Computed values

PET-OMat-S+D3(BJ) (machine-learned potential) run on GaTaC2 (space group P63mc) finished: Hill shear modulus = 52.17 GPa, Hill Young's modulus EH = 141.1 GPa, elastic tensor component C11 = 263.3 GPa, elastic tensor component C12 = 144.3 GPa, elastic tensor component C13 = 95.61 GPa, elastic tensor component C33 = 241.6 GPa